Crystal, System, Functional, Remark, "Highest harmonic wavenumber of the defect's atoms, with the host held [cm-1]", Bader charge of that F [e]
a-InGaZnO4:F_i, "charge state -1, F⁻ ion bound to one Ga at 1.88 Å and one In at 2.39 Å", r²SCAN, a learned potential made the glass, 432, -0.80